Q: What does PET-OMAD-S (machine-learned potential) give for rutile germania (-0.75% biaxial strain in the (110) plane)?
A: The energy relative to the unstrained cell is 2.171 meV/atom and the mean in-plane stress, positive in tension is -4.980 GPa.

Task: estimate the PBEsol result for PtRhLu (space group Imma).
Answer: density of states within about 0.2 eV of the Fermi level 0.884 states/eV per atom, shear modulus (Hill average) 78.57 GPa, Young's modulus (Hill average) 207.0 GPa, Drude plasma energy (mean over directions) 4.315 eV, resistivity times mean free path, ρλ (mean over directions) 11.01 10⁻¹⁶ Ω m² and Poisson's ratio (Hill average) 0.317

Task: estimate the GW (G₀W₀@HSE06) result for Li2NaTaS4 (space group P-42m) (+3% biaxial strain in the (001) plane).
Answer: calculated smallest direct gap 6.135 eV

Q: What does SOGGA give for NiCuSn2 (space group P-3m1)?
A: The density of states within about 0.4 eV of the Fermi level is 0.421 states/eV per atom.

Q: What does HSEsol give for ordered Ti2Mg0.5Cd0.5 (space group Cmmm)?
A: The calculated band gap is 0.00 eV.

Q: What does GLLB-SC give for 4H-zinc sulphide (space group P6_3mc)?
A: The calculated band gap is 3.69 eV.
Measurements on it find a band gap of 3.85 eV (4H).

Task: estimate the LDA result for Ga3BN2P2 (space group P-4m2).
Answer: formation energy -0.43 eV per atom

Q: What does OFR2 give for Cu2Zr2GeSiSb2 (space group P-4m2) (on the lattice of Zr2Cu2GeSiAs2)?
A: The calculated band gap is 0.00 eV.

Q: What does optPBE-vdW give for SnZr2 (space group P4/nmm)?
A: The density of states within about 0.4 eV of the Fermi level is 0.852 states/eV per atom.

Q: What does r2SCAN+D3(BJ) give for Pt2TiS3Se3 (space group Cm) (-2.25% biaxial strain in the (001) plane) (remark: without LO-TO splitting)?
A: The highest zone-center phonon is 411 cm⁻¹.

Task: estimate the PBEsol result for ordered Mg0.5Cd0.5Pt (space group I4/mmm).
Answer: elastic constant C13 132.4 GPa, elastic constant C33 202.0 GPa, elastic constant C44 82.61 GPa, Poisson's ratio (Hill average) 0.321, longitudinal speed of sound in a polycrystal 4.186 km/s and transverse speed of sound in a polycrystal 2.150 km/s

Task: estimate the r2SCAN+rVV10 result for Co2SbAsSe2 (space group P2_1).
Answer: electron effective mass 1.60 electron masses